Simulation summary

## thermal ALD of Ru on Ru(0001) from RuH2(PF3)4, then O2, then CH3OH, doses: 10 Pa for 2 s then 100 Pa for 10 s then 100 Pa for 10 s, with 5 s purges
a mean-field microkinetic model on RPBE//rev-vdW-DF2 (worse than guessing on published processes) results
remark: this model missed its lab check; etching; that may be false, as this functional puts deposition too far uphill; etching may be this functional's error
net Ru growth per cycle at 400 °C: -1.1 atoms/nm²